Computed values

Formula & Space group & Theory & Result \\
\hline
monoclinic CeO(SeO$_{4}$) & #15 & r²SCAN & effective electron mass at 14° to the a direction 24 m_e; effective electron mass in the b direction 35 m_e \\
MnInCl6 & C2 & HSE & calculated smallest valence-to-conduction band separation at the same k-point 1.60 eV \\